{"formula": "regular indium-oxygen bond near the interface of amorphous HfO₂ on amorphous In₂O₃", "case": "0.5 Å into the amorphous In2O3 from interface 1, total charge 0, reaction: among the atoms of In-O + H2, a step that breaks In-O, In-O, In-O, In-O, In-O, In-O and H-H and forms In-O, In-O, In-O, In-H, In-H, In-O, In-O, In-O and O-H", "xc": "HISS", "remark": "one path at one site in one model; a more direct path may be much lower; may include a change elsewhere in the stack; not checked against measurements", "energy of the transition state with respect to the neutral site plus free H₂ [eV]": 2.00}